Simulation summary

## HfTa2B2 (space group P4/mbm), partner: Cu(111)
r2SCAN+rVV10 results
r2SCAN+rVV10 work of adhesion W_ad with Cu(111): 3.48 J/m2
r2SCAN+rVV10 wetting ratio with Cu(111): 0.94
γ_int with Cu(111) (r²SCAN+rVV10): 1.33 J/m2

## V6CN2 (space group P312), partner: Cu(111)
r2SCAN+rVV10 results
r2SCAN+rVV10 work of adhesion W_ad with Cu(111): 3.24 J/m2
r2SCAN+rVV10 wetting ratio with Cu(111): 0.87

## Hf2Ti3ZnB8 (space group R-3m), partner: Cu(111)
r2SCAN+rVV10 results
r2SCAN+rVV10 work of adhesion W_ad with Cu(111): 4.18 J/m2
r2SCAN+rVV10 wetting ratio with Cu(111): 1.12

## Ti2Si (space group I4/mcm), partner: Cu(111), face: (0 0 1)
r2SCAN+rVV10 results
r2SCAN+rVV10 work of adhesion W_ad with Cu(111): 3.77 J/m2
r2SCAN+rVV10 wetting ratio with Cu(111): 1.01

## hexagonal Al1 C2 Nb2 Zr1 (space group P6_3/mmc), partner: Cu(111)
r2SCAN+rVV10 results
r2SCAN+rVV10 work of adhesion W_ad with Cu(111): 4.32 J/m2

## ZrTi2W2AlC4 (space group P63/mmc), partner: Cu(111)
r2SCAN+rVV10 results
r2SCAN+rVV10 work of adhesion W_ad with Cu(111): 4.37 J/m2

## NbW9 (space group P2/m), partner: Cu(111)
r2SCAN+rVV10 results
r2SCAN+rVV10 work of adhesion W_ad with Cu(111): 3.90 J/m2

## hexagonal Ga2 Ir3 Pr1 (space group P6/mmm), partner: Cu(111)
r2SCAN+rVV10 results
r2SCAN+rVV10 work of adhesion W_ad with Cu(111): 2.90 J/m2
r2SCAN+rVV10 wetting ratio with Cu(111): 0.78